Q: What does rev-vdW-DF2 give for NH2 coadsorbed with EtCp on Ir(111) (EtCp preadsorbed at 1.9 nm⁻²) (slab cell with a surface area of 1.61 nm²)?
A: The Bader charge on the adsorbate (net) is -0.25 e, the work function change upon adsorption, ΔΦ is -0.18 eV and the wavenumber of the stiffest harmonic adsorbate mode is 3439 1/cm.